| Compound | Symmetry | experiment | Theory | Result |
|---|---|---|---|---|
| NaGeB3 | R-3m | - | DFT (r2SCAN) | ρ<sub>calc</sub> 3.45 g/cc; energy relative to the most stable decomposition products 12 meV per atom; atomisation energy per atom 4.81 eV per atom |
| LaAuSn | P-6m2, No. 187 | - | DFT (r2SCAN) | ρ<sub>calc</sub> 9.54 g/cc; energy relative to the most stable decomposition products 44 meV per atom; atomisation energy per atom 4.45 eV per atom; total DOS at the Fermi energy 0.24 per eV per atom |
| Li2ThF6 | P321 | - | r²SCAN+rVV10 | ρ<sub>calc</sub> 6.09 g/cc; energy relative to the most stable decomposition products 40 meV per atom; atomisation energy per atom 5.54 eV per atom |
| Y2Rh2In | P4/mbm | - | DFT (r2SCAN) | ρ<sub>calc</sub> 7.85 g/cc; energy relative to the most stable decomposition products 40 meV per atom; atomisation energy per atom 5.11 eV per atom; total DOS at the Fermi energy 0.54 per eV per atom |
| K<sub>2</sub>Mn<sub>3</sub>Br<sub>2</sub>Cl<sub>6</sub> | R-3m, No. 166 | - | r²SCAN+U+rVV10 | ρ<sub>calc</sub> 2.88 g/cc; energy relative to the most stable decomposition products 22 meV per atom |
| Co<sub>2</sub>S<sub>3</sub> | Pbcn, No. 60 | Co2S3 (phase not stated): density 4.8 g/cm³ (cubic crystals) | DFT-PBE | ρ<sub>calc</sub> 5.23 g/cc; energy relative to the most stable decomposition products 15 meV per atom; atomisation energy per atom 4.26 eV per atom; total DOS at the Fermi energy 0.15 per eV per atom |
| CmVO<sub>4</sub> | I4<sub>1</sub>/amd, No. 141 | - | DFT (r2SCAN) | ρ<sub>calc</sub> 7.03 g/cc; energy relative to the most stable decomposition products -224 meV per atom; atomisation energy per atom 6.47 eV per atom |
| BaLa<sub>2</sub>S<sub>4</sub> | I-42d, No. 122 | BaLa2S4 (Th3P4 type, I-43d): density 5.09 g/cm³ (X-ray density) | r²SCAN+rVV10 | ρ<sub>calc</sub> 5.09 g/cc; energy relative to the most stable decomposition products -12 meV per atom; atomisation energy per atom 5.81 eV per atom |
| LuMgNiAl<sub>3</sub> | Cmcm, No. 63 | - | DFT-PBE | ρ<sub>calc</sub> 5.27 g/cc; atomisation energy per atom 3.91 eV per atom; total DOS at the Fermi energy 0.36 per eV per atom |
| Th<sub>2</sub>Te<sub>5</sub> | P4<sub>2</sub>/nmc, No. 137 | - | r²SCAN+rVV10 | ρ<sub>calc</sub> 8.51 g/cc; energy relative to the most stable decomposition products 17 meV per atom; atomisation energy per atom 4.88 eV per atom; total DOS at the Fermi energy 0.14 per eV per atom |
| Cu<sub>3</sub>Fe<sub>4</sub>ThO<sub>12</sub> | Im-3, No. 204 | - | r²SCAN+U | ρ<sub>calc</sub> 6.78 g/cc; energy relative to the most stable decomposition products 40 meV per atom; total DOS at the Fermi energy 0.32 per eV per atom |
| Ba<sub>2</sub>ScVO<sub>6</sub> | Fm-3m, No. 225 | - | DFT (r2SCAN) | ρ<sub>calc</sub> 5.95 g/cc; energy relative to the most stable decomposition products 83 meV per atom; atomisation energy per atom 6.20 eV per atom |